First-principles data

With r2SCAN with independent particles and HSE06's gap, where absorption reaches 1 per μm, we obtain for Pb7O4(BO3)Br3 (C2/c) (at the r2SCAN geometry) a calculated Eg^opt of 3.31 eV.